Calculated properties

When the band of the symmetric Si-H stretch of SiH2 bonded to Cl and Sn (one mode per cell) at the reacting site after the step SiH2Cl2(g) → SiH2Cl* + Cl* (at the two atoms of one dimer (bare Si and bare Sn)) on H/Si(001)-(2×1) (fully covered apart from the reacting sites) (A$_{cell}$ = 2.4 nm²) is calculated with rev-vdW-DF2 (remark: the product may have lower forms), the harmonic frequency is 2131 cm^-1.

We ran RPBE at r²SCAN's lattice on B on Si's site next to a vacancy of O in alpha-quartz SiO2 (space group P3221) (charge 0, C1 symmetry, local vibrational mode: the 3rd highest of 4, in a phonon gap) (remark: its lab check passed, but had no case like this) and found that its harmonic vibrational frequency is 894 cm^-1.